DFT results

r2SCAN run on CuMg2LiAg4Sc8 [Imm2] finished: density of states within about 0.4 eV of the Fermi level = 0.892 states/eV per atom, energy of mixing from Sc4Ag2MgCu and Sc4Ag2LiMg in the Amm2 structure = 0.730 meV/atom